Calculations on the (001) surface of CuAl5 [P2/m] (20.0 Å film) with PW91 yield a work function of 3.86 eV.

Calculations on the (10-10) surface of IrCo3Ni2 [P-3m1] (8.8 Å film) with vdW-DF-C09 yield a work function of 4.72 eV.

Calculations on a MoN(10-10) slab [P6<sub>3</sub>/mmc, hexagonal] (5.0 Å film) with r2SCAN meta-GGA yield a work function of 4.45 eV. When MoN (phase not stated) is measured, the work function is 5.33 eV (capacitor top electrode material).

Calculations on a B20 CoSi(001) slab (11.0 Å film) with GGA-PBE yield a work function of 4.52 eV. In experiments on CoSi (P213), the work function is 4.87 eV (polycrystal).

Calculations on a CoNiAs<sub>2</sub>(001) slab [Pnnm, orthorhombic] (3.6 Å film) with GGA-PBEsol yield a work function of 4.92 eV.

With PBE+D3(BJ), we obtain for a sheet of NbWS4 [C2/m] (1 layer) a work function of 5.85 eV.

Calculations on a (311) slab of Au (about 9 Å thick, with Pt for the outermost Au) with GGA-PBE yield a work function of 5.37 eV.

Calculations on a TaNbP<sub>2</sub>(010) slab [Pmm2, orthorhombic] (14.9 Å film) with r2SCAN meta-GGA yield a work function of 4.69 eV.